Simulation summary

According to r²SCAN, LaPtSnSi (P21/m, No. 11) has an average La Bader charge of 1.55 e, an average Pt Bader charge of -1.78 e, an average Sn Bader charge of -0.52 e and an average Si Bader charge of 0.76 e.
According to r²SCAN, LaZr2Co9 (R-3m, No. 166) has an average La Bader charge of 1.31 e, an average Zr Bader charge of 1.46 e and an average Co Bader charge of -0.47 e.
According to r²SCAN, ScHfCo2 (P4/mmm) has an average Sc Bader charge of 1.47 e, an average Hf Bader charge of 1.31 e and an average Co Bader charge of -1.39 e.
At the r²SCAN level, Sc2Cu6Zn (P-3m1) shows an average Sc Bader charge of 1.61 e, an average Cu Bader charge of -0.48 e and an average Zn Bader charge of -0.34 e.
At the r²SCAN level, UCr5P3 (P21/m) shows an average U Bader charge of 1.45 e, an average Cr Bader charge of 0.65 e and an average P Bader charge of -1.56 e.
According to r²SCAN, RaSr3Zr4O12 (Amm2, No. 38) has an average Ra Bader charge of 1.58 e, an average Sr Bader charge of 1.63 e, an average Zr Bader charge of 2.64 e and an average O Bader charge of -1.42 e.
At the r²SCAN level, Sc3In2Al (P4/mmm, No. 123) shows an average Sc Bader charge of 1.26 e, an average In Bader charge of -1.20 e and an average Al Bader charge of -1.36 e.
According to r²SCAN, Y5InGe2 (I4/mcm, No. 140) has an average Y Bader charge of 1.42 e, an average In Bader charge of -2.56 e and an average Ge Bader charge of -2.19 e.